Within r²SCAN, CaCuAl [Pnma] is found to have a ΔH$_f$ of -0.29 eV/atom. Sr$_2$NiGa$_7$ [P$\bar{4}$m2] was studied in r²SCAN, where its density equals 6.02 g/cm3. V$_2$WRh$_5$ [Pbam] was studied in r²SCAN, where its width of the photon-energy range with hyperbolic dispersion equals 0.00 eV and its average interband ε₂ between 800 and 2500 nm equals 87. KYSiSe$_4$ [P2$_1$] was studied in r2SCAN+rVV10 shifted to the HSE06 gap, where its long-wavelength index of refraction equals 2.31, its ε$_{inf}$ equals 5.35, its index of refraction at 589 nm equals 2.44, its long-wavelength birefringence equals 0.112, its Δn at 589 nm equals 0.143 and its Abbe no. equals 14.